Q: What does r2SCAN meta-GGA give for a single Pd adatom on the Si-terminated surface of the MnP-type PdSi(001) slab (without reconstruction, thermodynamically most stable termination) (remark: not checked against measurements; its lowest form is 2 × Si vacancy plus 2 × Si adatom plus Pd adatom; a lower path may exist; a lower form of the defect may exist; may depend on the cell's size; this ideal face wouldn't be stable in equilibrium)?
A: The attempt frequency ν0 (Vineyard) along [010] is 48 THz and the magnitude of the imaginary frequency at the saddle point, along [010] is 1.1 THz.